DFT results

compound & space group & case & functional & remark & substitution energy [eV] \\
\hline
Ga3AsSb2 & P3m1 & S substituting for Sb (site 2 of 2), 1 in 8 & PBEsol & - & -0.20 \\
SnSSe & Cm & Br substituting for Se (site 4 of 4), 1 in 8 & r²SCAN+D3(BJ) & doubtful: it includes the strain energy of another functional's geometry & -0.21 \\
NbWS$_3$Te & P3m1 & arsenic incorporated on the sulfur sublattice (As$_\text{S}$) (site 2 of 3), substitution level 1/12 & revTPSS & doubtful: it includes the strain energy of another functional's geometry & 1.60 \\
HfSeS & P3m1 & gallium incorporated on the hafnium sublattice (Ga$_\text{Hf}$) (site 1 of 2), substitution level 1/8 & vdW-DF-cx & doubtful: it includes the strain energy of another functional's geometry & 4.00 \\
LaN$_3$O$_6$ & R3m & barium incorporated on the lanthanum sublattice (Ba$_\text{La}$), substitution level 1/5 & r2SCAN & - & 2.95 \\
W2Mo2Te5SSe2 & Cm & As substituting for Te (site 4 of 5), 1 in 10 & PBE & doubtful: it includes the strain energy of another functional's geometry & 0.47 \\
RhPtNiAl$_3$ & C2 & gold incorporated on the nickel sublattice (Au$_\text{Ni}$), substitution level 1/4 & PBEsol & - & 0.72 \\
Ge$_2$SiN$_4$ & I-42d & sulfur incorporated on the nitrogen sublattice (S$_\text{N}$), substitution level 1/16 & PBE & - & 3.15 \\
W$_2$MoN$_3$ & P3m1 & antimony incorporated on the molybdenum sublattice (Sb$_\text{Mo}$) (site 2 of 2), substitution level 1/8 & r2SCAN & doubtful & 2.56 \\
body-centered cubic niobium & - & substitutional tantalum impurity (Ta$_\text{Nb}$), substitution level 1/32 & PET-OMat-S (machine-learned potential) & - & -0.01 \\
HfTiN2 & P2/m & W substituting for Ti (site 2 of 2), 1 in 6 & WC & doubtful: it includes the strain energy of another functional's geometry & 3.55 \\
Mg3SSeTe & Imm2 & As substituting for S, 1 in 5 & PBEsol & - & 2.98 \\